DFT results

Within r2SCAN, Tm1 Zr2 (No. 191) is found to have a ρ of 7.82 g/cc and a DOS(EF) of 0.97 per eV per atom.